First-principles data

Calculations on one NO molecule in hydrogenated amorphous silicon carbide (SiC:H) with 42% H (modelled as Si40C44H60) (at one cell's bottleneck, centred 1.61 Å from the nearest atom of the undisturbed glass, closest contact N to H 1.92 Å) with transition-state theory on r²SCAN+rVV10 (remark: not checked against measurements; the glass is a bond-switching model; the search can miss sites where the gas takes an electron or reacts; for the intact gas, which may also react with the glass; uncertain by an order of magnitude or more; a real film may be far more permeable) yield a log10 of the permeability in mol/(m s Pa) (that cell's, dilute gas, 25 °C) of -29.0, a log10 of the permeability in mol/(m s Pa) (that cell's, dilute gas, 200 °C) of -24.1 and a log10 of the permeability in mol/(m s Pa) (that cell's, dilute gas, 400 °C) of -21.5.

With transition-state theory on r²SCAN+rVV10, we obtain for one NH3 molecule in amorphous SiOCN with 11% H (modelled as Si40O40N18C10H14) (at one cell's bottleneck, in a ring of 8 Si, 1 C, 2 N and 5 O atoms, centred 2.03 Å from the nearest atom of the undisturbed glass, closest contact H to H 2.07 Å) (remark: not checked against measurements; the glass is a bond-switching model; uncertain by an order of magnitude or more; a real film may be far more permeable) a log10 of the permeability in mol/(m s Pa) (that cell's, dilute gas, 200 °C) of -18.0 and a log10 of the permeability in mol/(m s Pa) (that cell's, dilute gas, 400 °C) of -17.1.

With transition-state theory on r²SCAN+rVV10, we obtain for one Ar atom in amorphous SiO2 of ordinary density, built by bond switching (at one cell's bottleneck, in a ring of 8 Si and 8 O atoms, centred 2.03 Å from the nearest atom of the undisturbed glass, closest contact Ar to O 2.62 Å) (remark: this method missed its lab check on average over such films; the glass is a bond-switching model; uncertain by an order of magnitude or more; this model of silica is too open, and so too permeable) a log10 of the permeability in mol/(m s Pa) (that cell's, dilute gas, 25 °C) of -34.8, a log10 of the permeability in mol/(m s Pa) (that cell's, dilute gas, 200 °C) of -27.1, a log10 of the permeability in mol/(m s Pa) (that cell's, dilute gas, 400 °C) of -23.2 and a log10 of the permeability in mol/(m s Pa) (that cell's, dilute gas, 900 °C) of -19.2.

With transition-state theory on r²SCAN+rVV10, we obtain for one Kr atom in a-Si4O5N2 (passing through a ring of 8 Si, 3 N and 5 O at one periodic cell's bottleneck, centred 1.86 Å from the nearest atom of the undisturbed structure, closest contact 2.57 Å between Kr of the gas and O of the glass) (remark: not checked against measurements; a learned potential made the glass; uncertain by an order of magnitude or more; a real film may be far more permeable) a log10 of the permeability in mol/(m s Pa) (that cell's, dilute gas, 25 °C) of -46.6, a log10 of the permeability in mol/(m s Pa) (that cell's, dilute gas, 200 °C) of -34.7, a log10 of the permeability in mol/(m s Pa) (that cell's, dilute gas, 400 °C) of -28.6 and a log10 of the permeability in mol/(m s Pa) (that cell's, dilute gas, 900 °C) of -22.5.

With transition-state theory on rev-vdW-DF2 on r²SCAN+rVV10 geometries, we obtain for one NH3 molecule in porous OSG (SiCOH) network of composition Si27C18O45H54 with three Si atoms for every two methyl groups (remark: not checked against measurements; the glass is a bond-switching model; uncertain by an order of magnitude or more; a real film may be far more permeable; in some cells what the saddle joins is unconfirmed, or one of the path's saddles is unconfirmed, so the barrier may be too low, or a lower path may be missing, or the top is approximate, as no saddle converged) a log10 of the permeability in mol/(m s Pa) (dilute gas, 25 °C, median over 5 cells) of -11.3, a log10 of the permeability in mol/(m s Pa) (dilute gas, 200 °C, median over 5 cells) of -12.3 and a log10 of the permeability in mol/(m s Pa) (dilute gas, 400 °C, median over 5 cells) of -12.7.

With transition-state theory on r²SCAN on r²SCAN+rVV10 geometries, we obtain for one Cl2 molecule in phosphosilicate glass with one P to eight Si (modelled as Si32P4O74) (remark: not checked against measurements; the glass is a bond-switching model; uncertain by an order of magnitude or more; a real film may be far more permeable; in some cells what the saddle joins is unconfirmed, or the top is approximate, as no saddle converged, or the gas only turns or shifts at the saddle) a log10 of the permeability in mol/(m s Pa) (dilute gas, 25 °C, median over 5 cells) of -50.2, a log10 of the permeability in mol/(m s Pa) (dilute gas, 200 °C, median over 5 cells) of -37.5, a log10 of the permeability in mol/(m s Pa) (dilute gas, 400 °C, median over 5 cells) of -31.1 and a log10 of the permeability in mol/(m s Pa) (dilute gas, 900 °C, median over 5 cells) of -24.4.

Calculations on one CO2 molecule in amorphous SiO2 with one OH group per six Si atoms (Si36O75H6 model) with transition-state theory on r²SCAN on r²SCAN+rVV10 geometries (remark: not checked against measurements; the glass is a bond-switching model; may hold only below about 10^4 Pa; uncertain by an order of magnitude or more; a real film may be far more permeable; in some cells a lower path may be missing) yield a log10 of the permeability in mol/(m s Pa) (dilute gas, 25 °C, median over 5 cells) of -30.0.

Calculations on one HF molecule in organosilicate glass (SiCOH) with CH2 as a quarter of its bridges (modelled as Si32C16O48H32) with transition-state theory on rev-vdW-DF2 on r²SCAN+rVV10 geometries (remark: not checked against measurements; the glass is a bond-switching model; may hold only below about 10^2 Pa; uncertain by an order of magnitude or more; a real film may be far more permeable) yield a log10 of the permeability in mol/(m s Pa) (dilute gas, 25 °C, median over 5 cells) of -14.4.